First-principles data

RPBE gives a single Co adatom on Al(111) under 3% of biaxial tension (remark: the same calculation in r2SCAN+rVV10 missed its lab check on metal adatoms; the adatom is metastable, as it's lower once it enters or rearranges the surface; it's partly embedded in the top layer) an E_b of the adatom relative to the free atom (negative = bound) of -3.619 eV.
RPBE predicts that a single Pt adatom on the Rh(110) surface (remark: the same calculation in r2SCAN+rVV10 missed its lab check on metal adatoms) has an E_b of the adatom relative to the free atom (negative = bound) of -4.870 eV.